Computed values

Q: What does r2SCAN+U, scaled to measurement give for BaCaCdGa2GeO8 [P3]?
A: The r²SCAN+U emission energy Eem of Mn²⁺ is 2.34 eV.

Q: What does r²SCAN give for orthorhombic CaZrO3 [Pnma]?
A: The ionisation energy of a hydrogen-like donor is 15.85 meV, the hydrogenic donor radius is 12.3 angstrom and the static relative permittivity εr screening a point charge is 36.7.

Task: estimate the r²SCAN result for the (01-18) surface of PdTi2AsTe2 [R-3m].
Answer: workfunction 4.60 eV

Task: estimate the the study of doping limits (r2SCAN, against HSE06's band edges) result for InGaO3 [R3m].
Answer: p-type doping limit above the VBM 1.14 eV and n-type pinning energy below the CBM -1.74 eV

Q: What does r²SCAN give for the (100) surface of IrPd11Au4Sn12Sb4 [Cm]?
A: The surface energy γ is 0.83 J/m^2.

Task: estimate the r²SCAN result for the (10-10) surface of PtW2N3 [P-6m2].
Answer: surface energy γ 2.55 J/m^2

Task: estimate the r2SCAN+rVV10 result for Ag2SiSe3 [Cmc21].
Answer: average volume per atom 24.2 Å3/atom

Q: What does r2SCAN+rVV10 give for Nb3Se8Br4 [Ccce]?
A: The mass per unit volume is 5.10 g/cm3, the energy above the convex hull of competing phases is 51 meV/atom and the cohesive energy (E_coh) is 3.96 eV atom⁻¹.

Task: estimate the r²SCAN result for the (110) surface of CaCoSi2 [Cmcm] (no spin).
Answer: workfunction 2.89 eV

Task: estimate the r²SCAN result for Ti2TcBe [P4/mmm].
Answer: magnetization M 0.00 Bohr magnetons per atom

Task: estimate the r²SCAN result for Mg2CdAs2 [Pcca] (no spin).
Answer: average volume per atom 24.3 Å3/atom

Q: What does r2SCAN+rVV10 give for the (116) surface of Ti5Fe2Ru8Sn2Si3 [I4/mmm]?
A: The surface energy γ is 2.82 J/m^2.